DFT results

1. 3C-SiC, Mg on the C site (Mg_C), spin-1/2 defects of charge +1 at 1×10²⁰ cm⁻³, off-site Mg in a vacancy-interstitial-type geometry, free-carrier scattering omitted: r2SCAN + T-matrix and Boltzmann transport (remark: this method missed its lab check on dopants that give free carriers; the defect's scattering is probably a little low; leaves out scattering by the defect's spin or reorientation; may not be converged in the phonon mesh; rough, as its electronic state depends on the k-points) κ_lat(200 K) 190 W/m·K, κ_lat(400 K) 123 W/m·K, κ_lat(600 K) 94.0 W/m·K